DFT results

Ca5GaAl4Si5 (space group P-6m2)
functional: r²SCAN
electrons per atom (filled shells, Ga 4s): 1.1
band centre from the Fermi level (filled shells, Ga 4s): -7.90 eV
electrons per atom (filled shells, Ga 4p): 2.7
band centre from the Fermi level (filled shells, Ga 4p): -3.67 eV
electrons per atom (filled shells, Al 3p): 2.5
band centre from the Fermi level (filled shells, Al 3p): -3.53 eV